DFT results

HISS predicts that Zn replacing Si (ZnSi) in 3C-SiC (net spin 2 μB at charge 0 and 1 μB at charge -1) (remark: such values missed their lab check) has a full width at half maximum of the emission band at 0 K for electron capture at charge 0 of 0.37 eV and a PL FWHM (0 K, hole capture, initial charge -1) of 0.35 eV.